Calculated properties

* interstitial H near the Si(110)/SiO2 interface, on the a-SiO2 side, 5.2 Å from interface 2, bonds: 1 O at charge +1, 1 Si at charge -1: TASK (remark: one site in one model; shallow levels aren't counted; its depth differs with its charge) stable charge with the Fermi level at the VBM of Si 1 e, stable charge with the Fermi level at the CBM of Si -1 e